Simulation summary

[r2SCAN on r2SCAN+rVV10 geometries] adsorbate-free Rh (111) facet, surface Rh atom (bonded to 9 Rh, and to O of the adsorbate; 0.1 Å above the adsorbate-free surface's top heavy atom; one of 3 alike) beside intact adsorbed O2, θ = 1.01 nm⁻²: ground-state QTAIM charge of Rh = 0.15 e, final-state Bader charge of Rh, including the core-hole charge = 0.02 e, spread of the Rh 3d5/2 initial-state shifts across like atoms (highest minus lowest) = 0.18 eV